Crystal  Space group  Case  Theory  Remark  Result
Cd2HgS2Te (11-20) surface  #156  t_film = 8.6 Å  PW91  doubtful: it includes the strain energy of another functional's geometry  γ_surf 0.17 J/m²
Cl4Cs3Rb  #65  neutral chlorine self-interstitial (Cl_i), 32 atoms/cell  HSE03  -  calculated largest energy gap near the Fermi level 3.481 eV; calculated E_gap (HOMO-LUMO) 1.726 eV; net μ_spin per cell 1 μB; max. atomic spin moment m_s 0.420 μB
GeN4Si2 (010) surface  #11  t_film = 7.4 Å  GGA-PBE  -  electron affinity 4.83 eV
AlNO4  #4  -  HSE  -  calculated direct band gap 7.729 eV
ZrTi4N5  C2/m  (100) surface, 4.4 Å film  GGA-PBEsol  -  γ_surf 3.03 J/m²
KNdTe2  R-3m  (11-20) surface, 4.6 Å film  GGA-PBEsol  -  net magnetization 0.75 μ_B/atom
In2SSe  -  neutral antisite indium on the selenium sublattice (In_Se) in a sheet, 36 atoms/cell  HSEsol  doubtful: the k-mesh, or the interpolation on it, may be too coarse  calculated largest energy gap near the Fermi level 0.539 eV; calculated E_gap (HOMO-LUMO) 0.000 eV
potarite (HgPd)  #123  neutral mercury vacancy defect (Vac_Hg), 32 atoms/cell  r²SCAN  -  avg. 1NN radial relaxation around the defect (+ outward, − inward) -0.042 Å; maximum host-atom displacement 0.164 Å